Simulation summary

DFT-r2SCAN predicts that Al₄S₇Sr [C2/c] (ε_[010] = -1%, uniaxial) has an ε(0) of 9.
DFT-r2SCAN gives HfO₇Ta₂ [Pa-3] an ε(0) of 8.
Experimentally, ZrO2 (phase not stated) has a static permittivity of 25 (gate dielectric). DFT (LDA) predicts that anatase-type zirconia has an ε(0) of 15.
r²SCAN+D4 predicts that Mg2C [Fm-3m] (+0.75% biaxial strain in the (110) plane) has an ε(0) of 15.